crystal & case & theory & remark & result \\
\hline
gas-phase reaction IrHBr2 → IrBr + HBr & - & CCSD(T)//PBE0-D3(BJ) & not checked against measurements; the saddle lies below the separated products; the program warned about an electronic state & activation enthalpy at 298 K (one step) 151.3 kJ/mol \\
gas-phase protolysis ScCp3 + CH3OH → Sc(CH3O)Cp2 + CpH & - & PBE0-D3(BJ)//ωB97X-D3(BJ) & the same calculation in ωB97M-V missed its lab check on activation energies & activation enthalpy at 298 K (from separated reactants, singlet path) -33.2 kJ/mol \\
the gas-phase ligand exchange MoHCp(CO)3 + Zn(C2H5)2 → Mo(C2H5)Cp(CO)3 + ZnH(C2H5) & - & PBE0-D3(BJ)//ωB97X-D3(BJ) & not checked against measurements; a lower saddle may exist & activation enthalpy at 298 K (from separated reactants, singlet path) 180.9 kJ/mol \\
homogeneous gas-phase protolytic reaction between TaF3I2 and HI producing TaF2I3 and HF & - & r2SCAN-D4//ωB97X-D3(BJ) & the same calculation in ωB97M-V missed its lab check on activation energies; the saddle lies below the separated products & activation enthalpy at 298 K (from separated reactants, singlet path) 28.8 kJ/mol \\
gas-phase protolysis TaH3Cp2 + PH3 → TaH3(PH2)Cp + CpH & - & PBE0-D3(BJ)//ωB97X-D3(BJ) & the same calculation in ωB97M-V missed its lab check on activation energies & activation enthalpy at 298 K (from separated reactants, singlet path) 206.4 kJ/mol \\
homogeneous gas-phase protolytic reaction between W(OH)2Cl3 and H2O producing W(OH)3Cl2 and HCl & - & CCSD(T)//ωB97X-D3(BJ) & the same calculation in ωB97M-V missed its lab check on activation energies; the saddle lies below the separated products; strong spin-orbit coupling is left out; its basis overbinds saddles with such heavy atoms, so the barrier is probably too low & activation enthalpy at 298 K (from separated reactants, doublet path) 4.2 kJ/mol \\
gas-phase ligand exchange CpMo(CO)2(allyl) + SiH(CH3)3 → CpMo(CO)2H + Si(CH2CHCH2)(CH3)3 & - & r2SCAN-D4//ωB97X-D3(BJ) & not checked against measurements & activation enthalpy at 298 K (from separated reactants, singlet path) 174.7 kJ/mol \\
gas-phase reaction Rh(EtCp)(CO)2 + OH ⟶ Rh(cyclo[C(CHCH3)CHCHCHCH])(CO)2 + H2O, an abstraction & - & PBE0-D3(BJ)//ωB97X-D3(BJ) & the same calculation in ωB97M-V missed its lab check on activation energies & activation enthalpy at 298 K (from separated reactants, doublet path) -38.8 kJ/mol \\
gas-phase reaction Al(CH3CH(CH3)O)(CH3)2 + SiCl(OSiH3)3 → Al(CH3CH(CH3)O)(CH3)Cl + Si(CH3)(OSiH3)3 & second reactant: a molecular model of a chloride; surface modeled: silica & PBE0-D3(BJ)//ωB97X-D3(BJ) & not checked against measurements; another of the model's groups binds in the highest saddle, which may lie too low & activation enthalpy at 298 K (from separated reactants, singlet path) 39.4 kJ/mol \\
the gas-phase oxidative addition NbCp(CO)3 + CH4 → NbH(CH3)Cp(CO)3 & - & PW6B95-D3(BJ)//ωB97X-D3(BJ) & the same calculation in ωB97M-V missed its lab check on activation energies; part of the path wasn't followed, so the barrier may be higher & activation enthalpy at 298 K (from separated reactants, singlet path) 64.7 kJ/mol \\
gas-phase insertion NbH3Cp2 + SiF2 → NbH2(SiHF2)Cp2 & - & r2SCAN-D4//ωB97X-D3(BJ) & the same calculation in ωB97M-V missed its lab check on activation energies & activation enthalpy at 298 K (from separated reactants, singlet path) -28.6 kJ/mol \\
homogeneous gas-phase silylation step NiCl2 + SiH2Cl2 → Ni(SiHCl2)Cl + HCl & - & r2SCAN-D4//ωB97X-D3(BJ) & not checked against measurements; the saddle lies below the separated products & activation enthalpy at 298 K (from separated reactants, triplet path) 75.6 kJ/mol \\